Computed values

1. Li2IrSi3 (P63/mmc), (10-10) surface, 12.9 Å film: vdW-DF2 (remark: doubtful: it includes the strain energy of another functional's geometry) surface energy 0.74 J m⁻²
2. V2NbTa2C5 (R-3m, no. 166), neutral niobium-on-vanadium antisite, supercell of 40 atoms: r2SCAN+SOC (remark: doubtful: the cells may differ in a second way, such as a distortion that only some of them made, so their differences needn't come from the stated change) average DOS within approximately ±0.4 eV of the Fermi level 0.378 states/eV per atom
3. Ru3CoAl4 (I4/mmm), (100) surface, 4.2 Å film: HSE06 (remark: doubtful: it includes the strain energy of another functional's geometry) surface energy 2.23 J m⁻²
4. TiNi9Sb2 (P4/mmm), neutral Ni vacancy (site 2 of 4), 48-atom cell, from the pure elements: HSE06 (remark: doubtful: it includes the strain energy of another functional's geometry) energy of formation 0.61 eV
5. Cd4S3Se (C2/m, no. 12), (010) surface plane, thickness t = 7.7 Å: HSE06 calculated Eg 1.07 eV
6. CsAcSSe (R3m): LAK (remark: doubtful: it includes the strain energy of another functional's geometry) formation energy from the elements -2.12 eV atom⁻¹
7. Na2Li2IrO4 (C2/m, no. 12), (001) surface plane, thickness t = 12.0 Å: HSE06 (remark: doubtful: a missing or small moment may come from starting with too little spin, or none) calculated Eg 0.00 eV
8. In2Te (C2/m, no. 12), (001) surface plane, thickness t = 12.4 Å: r2SCAN (remark: doubtful) work function φ 4.32 eV
9. Hf2NbC3 (I4/mmm, no. 139), neutral niobium-on-hafnium antisite, 30-atom cell, μi = μi(pure element): PBEsol energy of formation 0.77 eV
10. InGaB4As6 (Cm, no. 8): PET-OMat-S (machine-learned potential) VRH shear modulus G 60.54 GPa, polycrystalline Young's modulus (Hill) 148.9 GPa, largest normal-mode wavenumber at the simulation cell's Brillouin-zone center 603.8 1/cm, ΔH_mix relative to GaB2As3 (Imm2) and InB2As3 (Imm2) 10.35 meV per atom, Poisson's ratio νH in the Hill approximation 0.230, HV (empirical estimate) 9.141 GPa
11. Y2Ga2Se (R-3m, no. 166), (11-20) surface plane, thickness t = 6.1 Å: r2SCAN average nearest-neighbor distance 2.736 Å, film thickness measured between the outermost atomic centers 4.560 Å, shortest interatomic distance d_min 2.473 Å
12. FeRh5Ga4 (P4/mmm), (110) surface, 4.2 Å film: HSE06 work function φ 4.62 eV
13. NaAlSe2 (I4/mcm), (100) surface, 11.3 Å film: r2SCAN+D3(BJ)-ATM calculated Eg 3.09 eV
14. VMo4 (C2/m), (010) surface, 4.4 Å film: rev-vdW-DF2 work function φ 4.84 eV
15. Mn2Ga5, (100) film, about 9 Å thick: PBEsol lattice parameter along the a axis 2.648 Å, unit cell dimension b 8.651 Å, average nearest-neighbor distance 2.538 Å, thickness t measured between outermost atomic centres 8.073 Å
16. hexagonal tricobalt nitride, selenium on the nitrogen site, 1 out of 6: r2SCAN average DOS within approximately ±0.4 eV of the Fermi level 0.796 states/eV per atom, spin polarization P close to the Fermi level -53.19 %, net spin magnetization integrated over the cell 29.42 μB, maximum spin magnetic moment on a single atom 1.938 μB